Simulation summary

V3Ru5 in Pbam, Hf substituting for V (8-fold site), 1 in 12 by HSE06 hybrid DFT (remark: doubtful: it includes the strain energy of another functional's geometry) => substitution energy 0.68 eV
LiC2HO2 in P-1, no. 2, sulfur substitutional on oxygen (SO) (site 2 of 2), site fraction 1/16 by HSE06 hybrid DFT (remark: doubtful: the cell isn't fully relaxed) => substitution energy 3.03 eV
diplatinum silicide in P31m, no. 157, iron substitutional on silicon (FeSi) (9-fold site), site fraction 1/9 by DFT-LDA => density of states within about 0.4 eV of the Fermi level 0.342 states/eV per atom, spin polarisation near the Fermi level -6.05 %, net spin moment of the cell 4.253 μB, largest spin moment on one atom 3.039 μB
MgCd3Zn2O6 in Cm, neutral H interstitial, 24-atom cell, from the pure elements by TM (remark: doubtful: it includes the strain energy of another functional's geometry) => defect formation energy 0.11 eV
Hg2ZnSTe2 in I-4m2, no. 119 by HSE06 hybrid DFT => mean electron mass 0.05 electron masses
SrAuIn in Pnma, no. 62 by PET-OMat-S (machine-learned potential) => volume 27.0 Å³ per atom
Ga2TeSe in C2/m, no. 12 by HSE06+D3(BJ) => mean electron mass 0.30 electron masses
Ruddlesden-Popper barium orthostannate, silicon substitutional on oxygen (SiO) (next to 1 Sn), site fraction 1/20 by r2SCAN+rVV10 (remark: doubtful: it includes the strain energy of another functional's geometry) => substitution energy 8.30 eV